First-principles data

| formula | space group | system | lab value | functional | remark | result |
|---|---|---|---|---|---|---|
| ordered PbSe₀.₅S₁.₅ | Fmm2 | - | - | BEEF-vdW | - | bulk modulus B0 47 GPa |
| Al₃GaIn₂Sb₆ | C222 | - | - | r2SCAN | - | calculated bandgap energy 0.88 eV |
| C₂HgN₂ | I4̄2d | at 2 GPa | - | HSE06+D3(BJ) | - | calculated lowest direct band-gap energy E_dir 6.181 eV |
| CuAuY₂ | Amm2 | - | - | PBEsol | - | atomic volume 22.0 Å³/atom |
| CuHg2InSe4 | Cm | - | - | MACE-MPA-0 (machine-learned potential) | - | lowest ω_opt(Γ) (< 0 if imaginary) 19.64 1/cm |
| ordered Cd₂Ta₀.₅Nb₀.₅N₃ | C2 | - | - | r²SCAN+rVV10 | doubtful | directionally averaged hole effective mass (harmonic mean) 0.739 m₀ |
| Zn₂MgSrF₈ | Cmmm | +0.8% biaxial strain in the (001) plane | - | r2SCAN | - | E(ε) − E(0) 0.759 meV/atom; average in-plane stress (σxx + σyy)/2 (tensile > 0) 1.152 GPa |
| ε1-Cu₃Ge | - | -1.5% biaxial strain in the (001) plane | - | r²SCAN+SOC | - | atomic volume 12.2 Å³/atom |
| ordered Ba₀.₅Sr₀.₅TiN₂ | I4̄ | - | - | optB88-vdW | - | E_form -1.52 eV/atom |
| MgNiO2 | I41/amd | +2% biaxial strain in the (001) plane | - | r2SCAN | not the ground state | maximum local spin moment 1.687 μB; E(ε) − E(0) 8.216 meV/atom; average in-plane stress (σxx + σyy)/2 (tensile > 0) 6.809 GPa |
| rock-salt GaN | Fm-3m | -3% biaxial strain in the (111) plane, other dimensions held | unstrained GaN (wurtzite, P63mc): band gap = 3.42 eV | DSH | - | calculated lowest direct band-gap energy E_dir 5.101 eV |
| W₂ZrS₅Se | Cm | at 1.5 GPa | - | SCAN+rVV10 | - | atomic volume 19.5 Å³/atom |